tetragonal Ba3SiO5 [I4/mcm, #140], Ba-site Ca (Ca_Ba) (10-fold site), 1-in-12 replacement by r2SCAN meta-GGA (remark: doubtful: the result may have an error that comes from the set-up or the analysis) → average distance from the impurity site to the 10 nearest atoms 2.940 Å